Calculated properties

When SrRhZn4 [Pmma] is calculated with r²SCAN, the ρ × λ (worst axis) is 34.8 ×10⁻¹⁶ Ω m².
When ScHf2Pt9 [P4/mmm] is calculated with r²SCAN, the ρ × λ (worst axis) is 25.5 ×10⁻¹⁶ Ω m².
When Mg4Rh3Zn [I4/mmm] is calculated with r²SCAN, the ρ × λ (worst axis) is 17.1 ×10⁻¹⁶ Ω m².
We ran r²SCAN on NdCo2B2 [I4/mmm] and found that its ρ × λ (worst axis) is 16.7 ×10⁻¹⁶ Ω m².
When La2Ni2In [P4/mbm] is calculated with r²SCAN, the ρ × λ (worst axis) is 17.9 ×10⁻¹⁶ Ω m².
When ordered TiPdIn0.5Ga0.5 [P-6m2] is calculated with r²SCAN, the ρ × λ (worst axis) is 21.8 ×10⁻¹⁶ Ω m².
We ran r²SCAN on RuO2 [P21/c] and found that its ρ × λ (worst axis) is 103 ×10⁻¹⁶ Ω m².
We ran r²SCAN on V2Co3B2 [Cmmm] and found that its ρ × λ (worst axis) is 18.3 ×10⁻¹⁶ Ω m² and its transport spin polarization P_t is 18 %.
We ran r²SCAN on Cs2Rb3F6 [C2/m] and found that its ρ × λ (worst axis) is 519 ×10⁻¹⁶ Ω m² and its transport spin polarization P_t is -100 %.
When Ti6AlGe [P-6m2] is calculated with r²SCAN, the ρ × λ (worst axis) is 29.2 ×10⁻¹⁶ Ω m².
We ran r²SCAN on MnNiP [Pnma] and found that its ρ × λ (worst axis) is 29.1 ×10⁻¹⁶ Ω m².
We ran r²SCAN on Ta5Nb4Au [P4/mmm] and found that its ρ × λ (worst axis) is 13.7 ×10⁻¹⁶ Ω m².